Calculated properties

LAK on r²SCAN geometries gives an O atom (bonded to 3 In and 1 Ga; to 2 In and 1 Ga without the defect; 2.89 Å from the defect) at interstitial H (charge -1; as a hydroxyl; nearest metals In at 2.5 Å, In at 2.5 Å, Ga at 2.5 Å, Ga at 2.6 Å and In at 2.6 Å) in amorphous ternary oxide containing indium and gallium in a mole ratio of 1 to 2 (remark: such values missed their lab check; a learned potential made the glass; metals trap two of the electrons, and in HSE06 such forms are almost never as stable as charge +1) a C_Q (e²qQ/h) of ¹⁷O of 2.66 MHz. LAK on r²SCAN geometries predicts that an O atom (bonded to 2 In and 1 Ga; 2.14 Å from the defect) at two interstitial H from a split H2 (charge 0; as one H on metal and a hydroxyl; the metals nearest to either H are In at 1.8 Å, Ga at 2.3 Å, In at 2.7 Å, In at 2.7 Å and In at 2.8 Å) in amorphous ternary oxide containing indium and gallium in a mole ratio of 1 to 1 (remark: such values missed their lab check; a learned potential made the glass) has a C_Q (e²qQ/h) of ¹⁷O of 3.64 MHz. r²SCAN with semicore states gives an O atom (bonded to 3 Ga at 1.81 to 1.95 Å) in amorphous Ga2O3 (defect-free, quenched sample 6) (remark: such values missed their lab check; a learned potential made the glass) a C_Q (e²qQ/h) of ¹⁷O of 4.24 MHz. r²SCAN with semicore states gives an O atom (bonded to 2 Ga at 1.80 to 1.82 Å) in amorphous ternary oxide containing gallium and zinc in a mole ratio of 2 to 1 (quenched, defect-free, sample ID 8) (remark: such values missed their lab check; a learned potential made the glass) a C_Q (e²qQ/h) of ¹⁷O of 5.05 MHz. DFT (r2SCAN) gives an O atom (bonded to 3 In and 1 Zn; 3.49 Å from the defect) at an O vacancy holding two H (charge +2; as one H on metal and a hydroxyl; the missing O was bonded to 4 In; nearest metals In at 2.2 Å, In at 2.2 Å, In at 2.5 Å, Zn at 3.0 Å and In at 3.1 Å) in amorphous In-Ga-Zn oxide (In:Ga:Zn = 2:1:3) (remark: such values missed their lab check; a learned potential made the glass; includes a lasting rearrangement of the glass) a C_Q (e²qQ/h) of ¹⁷O of 2.47 MHz and an EFG tensor asymmetry of 0.43. LAK on r²SCAN geometries gives an O atom (bonded to 2 In and 1 Ga; 2.62 Å from the defect) at interstitial H (charge -1; as H on metal; nearest metals In at 1.9 Å, In at 2.0 Å, Ga at 2.7 Å, In at 3.1 Å and Zn at 3.2 Å) in a-InGaZnO (In:Ga:Zn = 2:3:1) (remark: such values missed their lab check; a learned potential made the glass; usually not the lowest form at this charge; includes a lasting rearrangement of the glass) a C_Q (e²qQ/h) of ¹⁷O of 4.48 MHz. HSE06 on r²SCAN geometries predicts that an O atom (bonded to 1 Ga and 3 Zn; to 1 Ga and 2 Zn without the defect; 3.55 Å from the defect) at interstitial H (charge +1; as a hydroxyl; nearest metals Zn at 2.5 Å, Ga at 2.5 Å, Zn at 2.5 Å, Zn at 2.6 Å and Zn at 2.7 Å) in amorphous ternary oxide containing gallium and zinc in a mole ratio of 1 to 5 (remark: such values missed their lab check; a learned potential made the glass) has a C_Q (e²qQ/h) of ¹⁷O of 3.16 MHz. HSE06 on r²SCAN geometries gives an O atom (bonded to 4 In; 2.25 Å from the defect) at interstitial H (charge +1; as a hydroxyl; nearest metals Zn at 2.5 Å, In at 2.6 Å, In at 2.7 Å, In at 2.9 Å and In at 3.1 Å) in amorphous ternary oxide containing indium and zinc in a mole ratio of 5 to 1 (remark: such values missed their lab check; a learned potential made the glass) a C_Q (e²qQ/h) of ¹⁷O of -2.47 MHz. HSE06 on r²SCAN geometries gives an O atom (bonded to 1 In and 2 Ga; 2.85 Å from the defect) at an O vacancy with one H 4.4 Å away (charge +1; as H on metal; the missing O was bonded to 1 In and 2 Ga; the metals nearest to the vacant site are Ga at 2.1 Å, Ga at 2.5 Å, In at 2.7 Å, In at 3.1 Å and Ga at 3.2 Å) in amorphous ternary oxide containing indium and gallium in a mole ratio of 2 to 1 (remark: such values missed their lab check; a learned potential made the glass) a C_Q (e²qQ/h) of ¹⁷O of 5.87 MHz. DFT (r2SCAN) gives an O atom (bonded to 3 Ga; 3.04 Å from the defect) at interstitial H (charge -1; as H on metal; nearest metals Ga at 1.6 Å, Ga at 2.6 Å, Ga at 2.7 Å, Ga at 2.8 Å and Zn at 2.9 Å) in amorphous Ga-Zn oxide (Ga:Zn = 5:1) (remark: such values missed their lab check; a learned potential made the glass; usually not the lowest form at this charge) a C_Q (e²qQ/h) of ¹⁷O of 6.10 MHz and an EFG tensor asymmetry of 0.12. HSE06 on r²SCAN geometries gives an O atom (bonded to 2 Ga and 2 Zn; 3.65 Å from the defect) at interstitial H (charge -1; as a hydroxyl; nearest metals Zn at 2.4 Å, Ga at 2.5 Å, Ga at 2.6 Å, Zn at 2.7 Å and Ga at 3.0 Å) in amorphous ternary oxide containing gallium and zinc in a mole ratio of 1 to 1 (remark: such values missed their lab check; a learned potential made the glass; metals trap two of the electrons; includes a lasting rearrangement of the glass) a C_Q (e²qQ/h) of ¹⁷O of 2.24 MHz. DFT (r2SCAN) predicts that an O atom (bonded to 3 In and 1 Ga; 2.80 Å from the defect) at an O vacancy holding one H (charge +1; as H on metal; the missing O was bonded to 2 In and 2 Ga; nearest metals Ga at 1.8 Å, Ga at 2.1 Å, In at 2.5 Å, In at 2.6 Å and In at 3.6 Å) in a-InGaZnO (In:Ga:Zn = 3:2:1) (remark: such values missed their lab check; a learned potential made the glass; the sign means little, as η is near 1) has a C_Q (e²qQ/h) of ¹⁷O of -1.62 MHz and an EFG tensor asymmetry of 0.97. LAK on r²SCAN geometries gives an O atom (bonded to 3 In and 1 Zn at 2.08 to 2.23 Å) in amorphous In-Zn oxide (In:Zn = 1:3) (defect-free, quenched sample 6) (remark: such values missed their lab check; a learned potential made the glass) a C_Q (e²qQ/h) of ¹⁷O of -1.83 MHz. LAK on r²SCAN geometries predicts that an O atom (neighbours Ga at 1.86 Å (which has 4 O), Ga at 1.94 Å (4 O), Zn at 2.07 Å (5 O), In at 2.35 Å (6 O); 3.4 Å from the defect) at an O vacancy holding one H (charge -1; as H on metal; the missing O was bonded to 1 In and 2 Ga; nearest metals In at 1.8 Å, Ga at 1.8 Å, Ga at 2.4 Å, Ga at 3.2 Å and Ga at 3.3 Å) in amorphous In-Ga-Zn oxide (In:Ga:Zn = 1:4:1) (remark: such values missed their lab check; a learned potential made the glass; metals trap two of the electrons, and in HSE06 such forms are almost never as stable as charge +1) has a C_Q (e²qQ/h) of ¹⁷O of 2.82 MHz and an EFG tensor asymmetry of 0.43. LAK on r²SCAN geometries gives an O atom (bonded to 4 Zn; 2.92 Å from the defect) at an O vacancy holding one H (charge -1; as H on metal; the missing O was bonded to 1 In and 3 Zn; nearest metals Zn at 1.8 Å, Zn at 2.0 Å, Zn at 2.2 Å, In at 2.7 Å and Zn at 3.0 Å) in amorphous In-Zn oxide (In:Zn = 1:5) (remark: such values missed their lab check; a learned potential made the glass; it may ionize in a larger cell; metals trap two of the electrons, and in HSE06 such forms are almost never as stable as charge +1; includes a lasting rearrangement of the glass) a C_Q (e²qQ/h) of ¹⁷O of 2.61 MHz. r²SCAN with semicore states predicts that an O atom (bonded to 2 Ga and 1 Zn at 1.85 to 1.92 Å) in a-InGaZnO (In:Ga:Zn = 1:3:2) (quenched, defect-free, sample ID 8) (remark: such values missed their lab check; a learned potential made the glass) has a C_Q (e²qQ/h) of ¹⁷O of 5.78 MHz.